According to r²SCAN, NaTbO2 (space group I41/amd) (at 600 K) has a frequency at 50% cumulative lattice thermal conductivity of 47 cm⁻¹ and a frequency at 90% cumulative lattice thermal conductivity of 258 cm⁻¹. At the r²SCAN level, Li2O (space group P42/mnm) (at 600 K) shows a frequency at 50% cumulative lattice thermal conductivity of 192 cm⁻¹ and a frequency at 90% cumulative lattice thermal conductivity of 393 cm⁻¹. At the r²SCAN+U level, Cr1 Ga1 Mo1 O6 (space group P4₂nm, #102) (temperature: 300 K) shows a frequency at 50% cumulative lattice thermal conductivity of 84 cm⁻¹ and a frequency at 90% cumulative lattice thermal conductivity of 225 cm⁻¹. According to r²SCAN, Ba1 Cu2 O4 Sr1 (space group Amm2, #38) (temperature: 300 K) has a frequency at 50% cumulative lattice thermal conductivity of 59 cm⁻¹ and a frequency at 90% cumulative lattice thermal conductivity of 232 cm⁻¹.